Simulation summary

| Compound | System | Functional | Remark | net growth per cycle (GPC) of Ir at 100 °C [atoms/nm²] | net growth per cycle (GPC) of Ir at 200 °C [atoms/nm²] |
|---|---|---|---|---|---|
| thermal ALD of Ir on Ir(111) using Ir(hfac)(CO)₂ followed by (CH₃)₂NNH₂ | doses: 10 Pa for 2 s then 100 Pa for 10 s, with 5 s purges, hfac: hexafluoroacetylacetonate | a mean-field microkinetic model on RPBE//rev-vdW-DF2 (worse than guessing on published processes) | this model missed its lab check; the model has no sink for the precursor's carbon, so any that stays limits growth; no growth of Ir, with solid C favoured; that may be false, as this functional puts deposition too far uphill | 0.00 | 0.00 |